Computed values

Formula & Symmetry & Theory & E$_{surf}$ [J m-2] \\
\hline
In$_3$AlO$_6$(12-32) surface & R-3 & r²SCAN & 1.47 \\
Fe$_5$Co$_3$(1 0 0) surface & Im-3m & r²SCAN & 2.92 \\